DFT results

According to r²SCAN, ScPtSi (P-6m2) has a daylight through a 10 nm film of 28 %.
At the r2SCAN+rVV10 level, BiPdSr (I4₁md, tetragonal) shows a daylight through a 10 nm film of 46 %.
According to r²SCAN, Mg₂SbN (P6₃/mmc, hexagonal) has a daylight through a 10 nm film of 41 %.
At the r²SCAN level, RuMg₂Si (P6₃/mmc, hexagonal) shows a daylight through a 10 nm film of 36 %.
According to r²SCAN, SnSc₄C₂As (P-6m2, hexagonal) has a daylight through a 10 nm film of 28 %.
At the r²SCAN level, AuSr₂O₃ (Immm, orthorhombic) shows a daylight through a 10 nm film of 82 %.
According to r2SCAN+rVV10, BiCa₂As (P4/mmm, tetragonal) has a daylight through a 10 nm film of 55 %.
At the r2SCAN+rVV10 level, NH₄Te₂ (I-42m, tetragonal) shows a daylight through a 10 nm film of 66 %.
According to r²SCAN, Y2SbO2 (I4/mmm) has a daylight through a 10 nm film of 86 %.
According to r²SCAN, ZnCuSb₂ (Amm2, orthorhombic) has a daylight through a 10 nm film of 29 %.
At the r²SCAN level, Sn₂InPd₃ (Cmcm, orthorhombic) shows a daylight through a 10 nm film of 31 %.
According to r²SCAN, Cu₃Sr₂Si (Pmm2, orthorhombic) has a daylight through a 10 nm film of 35 %.